YbPtInGa (Cmc2$_{1}$)
functional: r2SCAN
G: 34 GPa
elastic modulus: 91 GPa